Formula & Symmetry & System & Functional & Remark & Result \\
\hline
polar orthorhombic HfO2 (space group 29) with cation-site Yb at 6.25% and compensating O vacancies on 1.56% of the O sublattice & - & stress-free, one quasi-random Hf30Yb2O63 cell, single domain, axis 1 the long one and 3 along the polarization as counted from fluorite & r2SCAN meta-GGA & not checked against measurements & elastic constant C44 90 GPa; elastic constant C55 82 GPa; elastic constant C66 122 GPa \\
tetragonal BC2Sc2 & I4/mmm & r2SCAN structure & r2SCAN meta-GGA & - & mean Fermi velocity 4.74 ×10⁵ m/s \\
AlN & - & P_Al, charge 0, atom: N with 1 P at 1.78 Å and 3 Al at 1.91 to 1.97 Å, 1.8 Å from the defect & r2SCAN meta-GGA & - & Bader charge of N (ground state) -2.25 e; change in the Bader charge of N (from the perfect crystal) 0.15 e \\
a-Ga-Zn-O (cation ratio Ga:Zn = 1:1) & - & O atom (bonded to 2 Ga and 1 Zn; 2.65 Å from the defect) at an O vacancy (charge +2; the missing O was bonded to 1 Ga and 2 Zn; nearest metals Ga at 1.8 Å, Zn at 2.1 Å, Zn at 2.2 Å, Ga at 3.2 Å and Zn at 3.5 Å) & r2SCAN meta-GGA & not checked against measurements; a learned potential made the glass; without the cell's charged background, about 0.2 eV higher per unit of positive charge; with the core hole its sign may differ & initial-state O 1s binding-energy shift (relative to its element's mean in the defect-free film) -0.62 eV; initial-state O 1s binding-energy shift (relative to the same atom without the defect) 0.12 eV \\
gas-phase dissociative electron attachment e⁻ + nPrCOOH → nPr + HOCO⁻ & - & parent molecule: butyric acid & B2GP-PLYP-D3(BJ)//ωB97X-D3(BJ) & not checked against measurements & thermochemical threshold energy at 0 K 2.53 eV \\
the reaction Mo(PF2)2(PF3)* → Mo(PF2)(PF3)* + PF2* on Mo(110) & - & - & rev-vdW-DF2 & further bonds break past the saddle & Mo-P distance in the transition state (breaking bond) 3.87 Å; magnitude of the transition state's imaginary frequency (rigid slab) 44 cm-1; net Bader charge on the adsorbate in the transition state -1.46 e; zero-point correction to the forward barrier 0.00 eV \\
free-standing (011) slab of polar orthorhombic (Pca21) Hf0.5Zr0.5O2 with 8 cation layers & - & polar axis c, Hf and Zr in alternate planes, with 1 HF taken up on each face per 37 Å² cell & r2SCAN+rVV10 & not checked against measurements; it may have no barrier to the lower form; only metastable & mean bond length of F bound to 1 cation (at the polarization's negative face) 1.91 Å; mean Bader charge of F bound to 1 cation (at the polarization's negative face) -0.69 e; mean bond length of O bound to 2 cations (at the polarization's negative face) 2.02 Å; mean Bader charge of O bound to 2 cations (at the polarization's negative face) -1.26 e; mean bond length of O bound to 3 cations (at the polarization's negative face) 2.09 Å; mean Bader charge of O bound to 3 cations (at the polarization's negative face) -1.30 e \\
4H-SiC(0001), with one H on each top Si atom & - & reaction Si-H* + BuSH → Si-SBu* + H2 (BuSH = butanethiol), 0.98 nm² cell & ωB97M-V//r2SCAN+rVV10 with a CCSD(T) cluster correction & r2SCAN+rVV10 missed its lab check on barriers; on the hexagonally stacked one of this polytype's two terraces & transition-state energy (relative to the separated reactants) 2.05 eV \\
HF2⁻ attack on Ge(SiH3)(OH)2–H (molecular model of SiGe) in water with rupture of the Ge–H bond & - & 3 further explicit waters, etchant at 1 mol/L, associative path & LC-ωPBE-D3(BJ)/SMD//B3LYP-D4 & this method missed its lab check & Gibbs energy of the reactant complex relative to the separated reactants (25 °C) 23.6 kJ/mol; Gibbs energy of the first transition state relative to the separated reactants (Ge-F forms and H transfer, 25 °C) 54.3 kJ/mol; Gibbs energy of the intermediate relative to the separated reactants (adduct, 25 °C) 42.3 kJ/mol; Gibbs energy of the second transition state relative to the separated reactants (Ge-H breaks and H transfer, 25 °C) 118.0 kJ/mol; Gibbs energy of the product complex relative to the separated reactants (25 °C) -7.4 kJ/mol \\
aqueous cleavage of the Si-O bond of Si(OH)2-O in the ring Si(OH)2O(Si(OH)2O)3 (a cluster model of SiO2) by acid hydrolysis with H3O⁺ & - & 3 further explicit waters, etchant at 1 mol/L, associative path & ωB97M-V/C-PCM//B3LYP-D4 & this method missed its lab check; in ωB97M-V/SMD it lies below a neighboring minimum, so is no barrier from that side; probably too high, as the hydronium must stay beside the bond & Gibbs energy of the first transition state relative to the separated reactants (Si-O forms, 25 °C) 66.3 kJ/mol; Gibbs energy of the second transition state relative to the separated reactants (H transfer, 25 °C) 76.9 kJ/mol \\
gaseous ZrF3(NMe2) & - & name: (dimethylamido)trifluorozirconium & binary-encounter-Bethe (BEB) theory on Hartree-Fock orbitals with an ωB97M-V threshold & not checked against measurements; Hartree-Fock's electronic state may differ from DFT's & electron-impact ionization rate coefficient (Maxwellian electrons, kT = 2 eV) 2.1e-16 m³/s; electron-impact ionization rate coefficient (Maxwellian electrons, kT = 3 eV) 1.6e-15 m³/s; electron-impact ionization rate coefficient (Maxwellian electrons, kT = 5 eV) 1.1e-14 m³/s; electron-impact ionization rate coefficient (Maxwellian electrons, kT = 10 eV) 6.9e-14 m³/s \\
a 7-layer stack of H-MoTe2 in AbA BcB CaC AbA BcB CaC AbA stacking & - & sites lettered from the bottom, anions in capitals & r2SCAN+rVV10 & not checked against measurements & mean electrostatic potential at layer 5's atoms minus layer 4's (from the bottom) -53.5 mV; electron transfer upward from layer 4 to layer 5 1.58 ×10¹² cm⁻²; mean electrostatic potential at layer 6's atoms minus layer 5's (from the bottom) -53.5 mV; electron transfer upward from layer 5 to layer 6 1.57 ×10¹² cm⁻²; mean electrostatic potential at layer 7's atoms minus layer 6's (from the bottom) -57.1 mV; electron transfer upward from layer 6 to layer 7 1.63 ×10¹² cm⁻² \\
gas-phase ion-pair formation e⁻ + ZrCp2Cl2 → ZrCp2Cl⁺ + Cl⁻ + e⁻ & - & - & B2GP-PLYP-D3(BJ)//ωB97X-D3(BJ) & not checked against measurements & thermochemical threshold energy at 0 K 6.99 eV \\
aqueous cleavage of the Si-H bond of Si(OH)-H on an edge of a ten-atom cage cut from silicon and capped with H, as on a (100) face (a cluster model of silicon) by HF & - & 3 further explicit waters, etchant at 1 mol/L, associative path & ωB97M-V/SMD//B3LYP-D4 & this method missed its lab check & Gibbs energy of the reactant complex relative to the separated reactants (25 °C) 17.6 kJ/mol; Gibbs energy of the first transition state relative to the separated reactants (Si-F forms and 2 H transfers, 25 °C) 53.6 kJ/mol; Gibbs energy of the intermediate relative to the separated reactants (adduct, 25 °C) 52.2 kJ/mol; Gibbs energy of the second transition state relative to the separated reactants (Si-H breaks and H transfer, 25 °C) 65.5 kJ/mol; Gibbs energy of the product complex relative to the separated reactants (25 °C) -72.2 kJ/mol \\
tetragonal LaP2Ru2 & I4/mmm & r2SCAN structure & LAK & - & mean Fermi velocity 5.47 ×10⁵ m/s \\
γ-InSe & R3m & interstitial C & r2SCAN+rVV10 & - & distance from the C atom to its nearest neighbour, Se (charge +1) 1.75 Å; distance from the C atom to its nearest neighbour, Se (charge 0) 1.98 Å \\
elementary step CH3NH* → CH3N* + H* at the Co/Si-terminated (110) surface of CoSi2 & - & - & RPBE//rev-vdW-DF2 & - & activation barrier from the adsorbed reactant 1.11 eV \\
Au_3 supported on the 0.25 ML (2×2) phase of hcp-bound O on Ru(0001) & - & lowest form found, unreacted with the surface & RPBE & the same calculation in r2SCAN+rVV10 missed its lab check & binding energy per atom against isolated adatoms (positive if bound) 0.07 eV; energy to detach one atom as an isolated adatom 0.23 eV; energy per atom relative to the bulk metal 0.25 eV; binding energy per atom against free atoms (positive if bound) 2.21 eV \\
gaseous PtCl2(CO)2 & - & - & ωB97X-D3(BJ) & - & dipole moment 5.68 D \\
H-passivated Ge(100)-2×1 surface with H–Ge–Ge–H dimers & - & ordered monolayer of the alkyne C20H38 (Ge-H* + R-C≡CH → Ge-CH=CHR*, R = octadecyl), 3.13 molecules per nm², 1 per cell & BEEF-vdW on rev-vdW-DF2 geometries & this kind of calculation missed its lab check; such changes were mostly too negative & change in work function on coating (the step in the vacuum level, with no band bending) -0.79 eV \\
a-In2O3 & - & O atom (bonded to 3 In at 2.09 to 2.23 Å), defect-free, quenched sample 1 & r2SCAN meta-GGA & such values missed their lab check; a learned potential made the glass & quadrupole coupling C_Q of ¹⁷O 2.26 MHz; field-gradient asymmetry η 0.78 \\
B substituting for one Co atom at a depth of 2.1 Å in Al/Co-terminated CoAl(110) & - & B relaxes off the site & BEEF-vdW on rescaled rev-vdW-DF2 geometries & the same calculation in rev-vdW-DF2 missed its lab check on pure metals & substitution energy (B taken from gaseous BH3 minus 3/2 H2, Co returned to ferromagnetic solid Co) 1.04 eV \\
amorphous indium gallium zinc oxide with an atomic ratio of In:Ga:Zn = 1:4:1 & - & O atom (bonded to 3 Ga; 3.04 Å from the defect) at an O vacancy (charge 0; the missing O was bonded to 1 In and 1 Ga; nearest metals Ga at 1.6 Å, In at 1.7 Å, Ga at 2.8 Å, Zn at 3.0 Å and Ga at 3.7 Å) & LAK on r2SCAN geometries & such values missed their lab check; a learned potential made the glass & quadrupole coupling C_Q of ¹⁷O -3.66 MHz \\
isolated neutral P–Pd diatomic system & - & lowest electronic state found, relative to the separate atoms & scalar-relativistic LDA & not checked against measurements & interaction energy (0.25 Å apart) 7468.8 eV; interaction energy (0.3 Å apart) 4936.2 eV; interaction energy (0.35 Å apart) 3434.7 eV; interaction energy (0.4 Å apart) 2415.6 eV; interaction energy (0.45 Å apart) 1725.5 eV; interaction energy (0.5 Å apart) 1264.0 eV \\
clean Al(111) surface after uptake of 10.9 F atoms/nm² & - & 0.83 nm² cell & r2SCAN+rVV10 & a rebuilt layer, which a real surface needn't reach & mean Bader charge before the modification (lifted surface Al bonded to 5 F of the added atoms) 0.01 e; mean Bader charge after the modification (lifted surface Al bonded to 5 F of the added atoms) 2.64 e \\
nitrogen vacancy near the Si4O5N2/Si(001) interface & - & 1.0 Å into the amorphous Si4O5N2 from interface 2, at a site bonded to 3 Si & HSE06 hybrid DFT & one site in one model; one charge is only metastable; the defect moves or rebonds away from this site; this method missed its lab check & vertical level above valence band of Si (charge -1 to 0) 1.06 eV; relaxation energy after the vertical transition (charge -1 to 0) 0.20 eV; mass-weighted displacement ΔQ between the charge states (0/-1) 2.1 amu^½ Å \\
Au atom dissolved interstitially in amorphous TiN & - & relaxed from the largest voids, mean over sites & RPBE on r2SCAN geometries & the same calculation in r2SCAN missed its lab check; a learned potential made the glass; other atoms move most in some hops; some hops don't start from their lowest state; the glass settled further at some sites; single hops understate the barrier to diffusion & barrier of the easiest single hop 2.34 eV; solution energy at the easiest hop's saddle (against bulk Au) 3.82 eV \\
the gas-phase dissociative electron attachment e⁻ + WOCl4(PMe3) → WOCl3(PMe3) + Cl⁻ & - & - & B2GP-PLYP-D3(BJ)//ωB97X-D3(BJ) & not checked against measurements & thermochemical threshold energy at 0 K -1.12 eV \\
a-In-Ga-O (cation ratio In:Ga = 3:1) & - & O atom (bonded to 3 In and 1 Ga; 3.09 Å from the defect) at an O vacancy holding one H (charge -1; as H on metal; the missing O was bonded to 3 In and 1 Ga; nearest metals Ga at 1.3 Å, In at 1.7 Å, In at 2.6 Å, In at 2.6 Å and In at 3.7 Å) & HSE06 on r2SCAN geometries & such values missed their lab check; a learned potential made the glass; metals trap two of the electrons, and in HSE06 such forms are almost never as stable as charge +1 & quadrupole coupling C_Q of ¹⁷O -2.71 MHz \\
F-terminated amorphous Al2O3 (7.2 F nm⁻²) & - & C atom (bonded to 3 H and In, and to Al of the surface) of intact adsorbed InMe3, coverage 0.90 per nm² & PBEsol ΔSCF on r2SCAN+rVV10 geometries & not checked against measurements; one small patch, and a learned potential made the glass; the surface is metastable, as it has a lower form; at best metastable, as a reacted form is lower; a bond of the surface opens & core-level C 1s binding-energy shift (relative to C bonded to 3 H and In in gaseous InMe3) 0.98 eV \\
H-covered diamond(111) & - & reaction H(g) + H* → H2(g) (abstraction by a radical) at a surface C atom, 0.88 nm² cell & rev-vdW-DF2//r2SCAN+rVV10 & r2SCAN+rVV10 missed its lab check on barriers & activation barrier (from the adsorbed state) 0.02 eV; transition-state energy (relative to the separated reactants) -0.12 eV; reverse barrier (from the adsorbed products) 0.26 eV; overall barrier (largest rise from any state to a later one, desorption included) 0.07 eV \\
an extra Mg atom in hydrogenated amorphous silicon carbonitride (SiCN:H) with 39% H & - & mean over cells' lowest sites & HSE06 on r2SCAN geometries & not checked against measurements; the glass is a bond-switching model & transition level above valence band (+2/0) 1.77 eV \\